| Crystal | Symmetry | Case | Functional | Result |
|---|---|---|---|---|
| Ba₂AgAs | No. 166 | - | LDA | hole mass (harmonic mean over directions) 1.223 m_e; shear modulus (Hill average) 12.96 GPa; Young's modulus (Hill average) 33.57 GPa; elastic constant C11 50.02 GPa; elastic constant C12 16.88 GPa |
| TaPd₂Ni | No. 123 | -3.6% (001) biaxial strain | HSE03 | lowest optical phonon at the zone centre (negative if imaginary) 95.06 cm⁻¹ |
| MnTe | No. 119 | - | LAK | net magnetic moment 0.00 μB per atom |
| IrSiGe | No. 31 | - | GGA-PBEsol | longitudinal speed of sound in a polycrystal 5.168 km/s; transverse speed of sound in a polycrystal 2.763 km/s; elastic Debye temperature 363.5 K |